In2AlNP2 (Imm2), (010) surface, 9.8 Å film by HSEsol -> calculated band gap 0.7 eV
Ba3ZnInGe2 (C2/c) by HSE06 -> calculated band gap 0.0 eV
TiTa$_{2}$Si$_{2}$ (P4/mbm) by BEEF-vdW -> calculated band gap 0.0 eV
MgCu$_{2}$In (Fm-3m), (110) slab, 8.9 Å film by LDA -> calculated band gap 0.0 eV
MnP-type RhSb by vdW-DF3-opt1 -> calculated band gap 0.0 eV
sigma-Ni$_{2}$P$_{2}$O$_{7}$ by HISS (remark: not the ground state) -> calculated band gap 6.3 eV
Ba6IrPt (R-3), (11-20) surface, 7.6 Å film by TASK -> calculated band gap 0.0 eV
Cd$_{5}$HgS$_{3}$Te$_{2}$Se (Cm) by r²SCAN0 -> calculated band gap 2.0 eV
Co3Cu2Al8 (Cmmm), (110) surface, 19.6 Å film by PBEsol -> calculated band gap 0.0 eV
LaRhAl2 (Cmcm) by HSE06 -> calculated band gap 0.0 eV
AgCuIn$_{2}$Te$_{4}$ (I-42m) by HSE06 -> calculated band gap 0.7 eV
Ru$_{2}$CoAl$_{3}$ (P4/mmm), (101) slab, 8.4 Å film by r²SCAN+SOC -> calculated band gap 0.0 eV
La2AgCu (P4/mmm) by HSE06 -> calculated band gap 0.0 eV
BaPtAl2 (R3m) by PBEsol -> calculated band gap 0.0 eV
Ba$_{2}$MgH$_{6}$ (P-3m1) by TASK -> calculated band gap 4.5 eV
InSn (P-6m2), (11-20) slab, 19.4 Å film by HSE12 -> calculated band gap 0.0 eV [measured: bulk InSn (phase not stated): band gap = 0 eV (a metal, no gap)]